First-principles data

PbSn5C6 (P3m1) was studied in r2SCAN+D3(BJ), where its direction-averaged hole mass mh (harmonic mean) equals 0.171 m0.